DFT results

Compound, Symmetry, Case, Method, Remark, Surface energy [J/m2]
(10-10)-oriented hexagonal CoS surface, -, 8.6 Å film, r2SCAN+rVV10, -, 0.98
NbW2Mo4, I4mm, "(110) surface, 11.1 Å film", r²SCAN, -, 3.12
(010)-oriented orthorhombic HfTiNiSi3 surface, Amm2, 5.6 Å film, mBEEF, doubtful: it includes the strain energy of another functional's geometry, 1.91
(001)-oriented triclinic Sn2HgBi2 surface, P-1, 11.5 Å film, HSE06, doubtful: it includes the strain energy of another functional's geometry, 0.39
AlB2-type ScB2, P6/mmm, "(10-11) surface, 8.5 Å film", r²SCAN, -, 2.45
PtAg3Zn4, P4/mmm, "(110) surface, 8.2 Å film", r²SCAN, -, 1.15
(001)-oriented monoclinic RuZnO4 surface, P2/c, 7.5 Å film, optPBE-vdW, doubtful: it includes the strain energy of another functional's geometry, 1.10
(101)-oriented tetragonal Ti5Te4 surface, I4/m, 3.4 Å film, PBEsol, -, 1.20
(100)-oriented tetragonal BaAuSn3 surface, I4mm, 5.0 Å film, r2SCAN+SOC, doubtful: it includes the strain energy of another functional's geometry, 0.50
MgScPt, P-62m, "(10-10) surface, 6.1 Å film", PET-OMat-S (machine-learned potential), -, 1.17
(010)-oriented orthorhombic IrPdSi2 surface, Pmc21, 18.2 Å film, PBEsol, -, 2.09
(10-10)-oriented hexagonal Cu3Sn2Bi surface, P63/mmc, 7.3 Å film, MACE-MPA-0 (machine-learned potential), -, 0.54
(110)-oriented cubic HgTl surface, Pm-3m, 13.3 Å film, HSE03+SOC, doubtful: it includes the strain energy of another functional's geometry, 0.22
(101)-oriented tetragonal FrAlGe surface, P4/nmm, 7.9 Å film, r²SCAN, -, 0.39
chalcopyrite ZnSnN2, I-42d, "(110) surface, 6.7 Å film", r²SCAN, -, 1.67
(111)-oriented cubic Zr6In2N surface, Fm-3m, 20.6 Å film, PET-OMAD-S (machine-learned potential), -, 1.56
(100)-oriented orthorhombic Cd3Zn2S5 surface, Imm2, 7.9 Å film, PBEsol, -, 0.44
IrNi, R-3m, "(10-10) surface, 3.8 Å film", r2SCAN+rVV10, doubtful: it includes the strain energy of another functional's geometry, 3.00
(010)-oriented orthorhombic La5CoAu2 surface, Pbam, 6.2 Å film, r2SCAN+rVV10, -, 1.10
FrCuAs, C2/m, "(010) surface, 8.3 Å film", r²SCAN, -, 0.65
(001)-oriented tetragonal Co2Ge surface, P4/nmm, 5.8 Å film, rev-vdW-DF2, doubtful: it includes the strain energy of another functional's geometry, 1.34
(101)-oriented tetragonal RhAu4 surface, I4/m, 10.2 Å film, r²SCAN, -, 1.37
(311)-oriented fcc Ir surface, Fm-3m, 6.9 Å film, r²SCAN, -, 3.11
(100)-oriented tetragonal Mg2AgAlSe4 surface, I-42m, 14.9 Å film, HSE06, -, 0.70
(110)-oriented tetragonal HfZrTi2N4 surface, P4mm, 8.8 Å film, HSE06, doubtful: it includes the strain energy of another functional's geometry, 1.38
tolovkite (IrSbS), P213, "(001) surface, 9.0 Å film", r²SCAN, -, 1.24
Zr2Ta3Ge4, P21/c, "(010) surface, 10.4 Å film", r²SCAN, -, 2.22
MgBeCd2Te4, Cm, "(010) surface, 4.4 Å film", MS1, doubtful: it includes the strain energy of another functional's geometry, 0.20
(100)-oriented monoclinic Pb2HgS3 surface, C2/m, 12.0 Å film, r²SCAN, -, 0.29
(100)-oriented tetragonal Y2ZrP3 surface, I4/mmm, 7.7 Å film, PET-OMat-S (machine-learned potential), -, 1.37
Ti2Rh, I4/mmm, "(001) surface, 9.7 Å film", PBEsol, -, 2.83
(11-20)-oriented rhombohedral CrAlF6 surface, R-3, 5.0 Å film, SevenNet-0 (machine-learned potential), -, 0.80